Crystal & Symmetry & Method & Remark & Energy relative to the I4/mcm structure [meV/atom] \\
\hline
cubic SrHfO3 & Pm-3m & SCAN & doubtful: it includes the strain energy of another functional's geometry & 25.63 \\
cubic perovskite lanthanum aluminate & - & SevenNet-l3i5 (machine-learned potential) & - & 5.84 \\